First-principles data

Formula & Symmetry & System & Functional & Remark & net spin moment [μB per atom] \\
\hline
rhombohedral GaCr$_2$N(11$\bar{2}$0) surface & R3m & 8.5 Å film & DFT (PBEsol) & doubtful & 0.3 \\
monoclinic FeTa$_5$ & C2/m & - & r²SCAN+rVV10 & - & 0.1 \\